DFT results

| Formula | Symmetry | System | Functional | Remark | Result |
|---|---|---|---|---|---|
| tetragonal BiSeO | I4/mmm, no. 139 | - | r²SCAN | - | conduction-band effective mass 0.28 m₀ |
| tetragonal SrRhGa | P4/nmm, no. 129 | (001) plane strained biaxially by +1.5% | MACE-MPA-0 (machine-learned potential) | - | wavenumber of the lowest-lying optical phonon at the Brillouin zone centre (negative if imaginary) 85.97 cm^-1 |
| tetragonal ordered CdS0.25Se0.75 | I-42m, no. 121 | - | PBEsol | without LO-TO splitting | maximum zone-center phonon frequency (no LO-TO splitting) 263 cm^-1 |
| LaYCu2S4 | P-3m1 | - | r²SCAN | without LO-TO splitting | maximum zone-center phonon frequency (no LO-TO splitting) 434 cm^-1 |